DFT results

compound	symmetry	method	superconducting critical temperature T$_{c}$ (isotropic Migdal–Eliashberg, r2SCAN) [K]
trigonal H$_{3}$SeZr$_{2}$	#164	isotropic Eliashberg theory in r²SCAN	0.0
rhombohedral AgIn$_{6}$Se$_{7}$	#148	isotropic Eliashberg theory in r²SCAN	4.1